First-principles data

Within r2SCAN, the (110) surface of CaAlSiN3 (Cc) (remark: may be polar) is found to have a surface energy of 1.83 J/m2.

NaYIr3Si3 (P4/nmm) was studied in r2SCAN, where its density equals 9.25 g/cm³, its cohesive energy equals 6.00 eV/atom and its states at Fermi level equals 0.269 per eV per atom.